Computed values

At the PET-OMat-S (machine-learned potential) level, MnNi5Pd2 [I4/mmm] shows a C44 of 109.9 GPa, a Poisson's ratio (Voigt–Reuss–Hill average) of 0.308, a polycrystalline longitudinal sound velocity of 5.392 km/s, a transverse elastic wave velocity in the polycrystal of 2.838 km/s and a ΘD (elastic) of 410.0 K.